{"formula": "TiSiC2 (11-20) surface", "sg": "No. 160", "case": "8.0 Å film", "xc": "GGA-PBE", "surface energy [J/m2]": 1.9}